Compound, Space group, System, Method, Remark, Result, measured
indium(III) arsenide (InAs), -, "Re at the In position (Re_In), dopant: Re, 12.5%", HSE06 hybrid DFT, -, calculated max. energy gap near E_F 0.440 eV; calculated energy separation between the highest filled and lowest empty states 0.000 eV, "undoped InAs (sphalerite, F-43m): band gap 0.36 eV (at Γ)"
Ge₄SSe₃, "Pc, monoclinic", "neutral Se-on-S antisite (Se_S), pure-element reservoirs, 32-atom supercell", r2SCAN+rVV10, -, energy of formation 0.23 eV, -
K₂Sn₃Te₅, "C2/m, monoclinic", -, SevenNet-l3i5+D3(BJ) (machine-learned potential), -, bulk elastic modulus 21 GPa, -
LaYSc₂O₆(110) surface, "Pmn2₁, orthorhombic", 9.3 Å thin film, r2SCAN meta-GGA, -, ionization energy 4.97 eV, -
VMo₃Ga₂C₂(112̄0) surface, "P3m1, trigonal", 6.0 Å thin film, DFT-LDA, "doubtful: the average over energy may be far from the value at the Fermi level itself, and can even change the other way", electronic density of states near the Fermi level (within about 0.2 eV) 0.916 states/eV per atom, -
HfZrSn, P31m, "Ti substituting for Hf, 1 in 9", SOGGA, -, electronic density of states near the Fermi level (within about 0.4 eV) 0.604 states/eV per atom, -
Mg₂Cd₃S₃Se₂(100) surface, "Imm2, orthorhombic", 6.2 Å thin film, HSE06 hybrid DFT, -, calculated band gap 2.65 eV, -
GaAlNAs, "Pmn2₁, orthorhombic", -, mBEEF, doubtful: it includes the strain energy of another functional's geometry, heat of formation -0.63 eV/atom, -
V₃Cr₂, "I4/mmm, tetragonal", "Cu at the Cr position (Cu_Cr), substituted fraction x = 1/10", HSE06 hybrid DFT, doubtful: it includes the strain energy of another functional's geometry, substitution energy E_sub -0.92 eV, -
Ba₄Rh₂AuZn, "P6̄m2, hexagonal", -, HSE06 hybrid DFT, -, electronic density of states near the Fermi level (within about 0.2 eV) 0.628 states/eV per atom, -
KIn₅S₈, "C2/m, monoclinic", -, DFT (PBEsol), -, lattice parameter a 18.98 angstrom; lattice constant b 3.848 angstrom; unit-cell edge length c 9.197 angstrom, -
Fe₄Pt₃Pd₂(001) surface, "C2/m, monoclinic", 15.3 Å thin film, r2SCAN+rVV10, -, workfunction 4.89 eV, -
ScTi₂InC, "P4/mmm, tetragonal", "neutral interstitial C (Cᵢ), pure-element reservoirs, 30-atom supercell", HSE06 hybrid DFT, doubtful: it includes the strain energy of another functional's geometry, energy of formation -0.71 eV, -
Ga₄Al₂PSb₄As, "P1, triclinic", -, DFT (PBEsol), -, hole eff. mass (directional harmonic avg.) 0.116 m0; alloy formation enthalpy from the R3 parent compounds Ga₄Al₂PAs₅ and Ga₄Al₂PSb₅ 0.881 meV/atom, -
Ta₄Se₇S, "Cm, monoclinic", -, PET-MAD-S 1.6 (machine-learned potential), doubtful: it includes the strain energy of another functional's geometry, alloy formation enthalpy from the R3̄m parent compounds TaS₂ and TaSe₂ 2.706 meV/atom, -
LiB6C, Amm2, -, evGW0@r2SCAN, -, calculated band gap 2.60 eV, -